crystal	symmetry	functional	remark	result
calcium selenide (100)/CaAgP(10-10)	-	r2SCAN+rVV10 with HSE06 band edges	-	valence offset (film less substrate) -2.23 eV; conduction offset (film less substrate) 0.479 eV
rhenium(0001)/magnesium dititanate (001)	-	r2SCAN+rVV10 with HSE06 band edges	this method failed a lab check: a barrier's change between two metals on one substrate	electron barrier 0.698 eV; hole barrier 3.75 eV
thorium(111)/RbPrSe2(10-14) junction	-	r2SCAN+rVV10	-	shortest distance across 3.04 Å; interface dipole 0.851 eV
GaTi2Ge3	C222	r²SCAN	-	density 6.67 g/cm³; energy above competing phases 74 meV/atom; cohesive energy 4.36 eV/atom; states at Fermi level 0.49 per eV per atom
RuSi3 on an a-HfSiO4 substrate	-	r²SCAN	a learned potential made the glass; this method failed a lab check: effective work function on HfO₂	effective work function 4.43 eV
thulium(0001)/zinc fluoride (100)	-	r2SCAN+rVV10 with HSE06 band edges	this method failed a lab check: a barrier's change between two metals on one substrate; 4f levels left out	electron barrier 0.536 eV; hole barrier 5.62 eV
In0.1875Ga0.8125As0.75P0.25/GaAs0.8125P0.1875 heterojunction on GaAs(001)	-	HSE06 + spin-orbit coupling	-	electron barrier from the first layer into the second 0.150 eV; hole barrier from the first layer into the second -0.00524 eV; theoretical first layer's gap 1.31 eV; theoretical second layer's gap 1.46 eV
nickel arsenide (10-10)/silver(111) junction	-	r2SCAN+rVV10	-	work of separation 1.71 J/m²; shortest distance across 2.56 Å; contact potential 0.483 eV
silver(100)/zinc aluminum telluride (100)	-	r2SCAN+rVV10 with HSE06 band edges	this method failed a lab check: a barrier's change between two metals on one substrate	electron barrier 1.07 eV; hole barrier 1.13 eV
stack of two InSiTe3 monolayers	-	r2SCAN+rVV10	this method failed a lab check: work of separation	work of separation 0.263 J/m²
zirconia(001) (tetragonal zirconia type)/palladium(111) interface	-	r2SCAN+rVV10	-	spacing 1.94 Å
2D heterostructure zirconium disulfide/PtTeS	-	HSE06 with r2SCAN's spin-orbit shift	-	theoretical lower sheet's gap 1.23 eV; theoretical upper sheet's gap 1.98 eV
Pnnm Pd2B(110) on Pnnm FeAs2(001), fit 3	-	r2SCAN+rVV10	-	shortest distance across 2.00 Å; interface dipole -0.154 eV
2D heterostructure magnesium hydroxide/tin selenide	-	r2SCAN+rVV10 with HSE06 band edges	this method failed a lab check: barrier for holes	hole barrier from the lower sheet into the upper 1.10 eV
arsenic telluride (001)/AlInN2(100) [wurtzite (11-20)]	-	r2SCAN+rVV10 with HSE06 band edges	-	valence offset (film less substrate) 0.976 eV; conduction offset (film less substrate) -0.874 eV
aluminum–SiGe(110) interface	-	r2SCAN with HSE06 band edges	-	electron barrier 0.813 eV; hole barrier 0.222 eV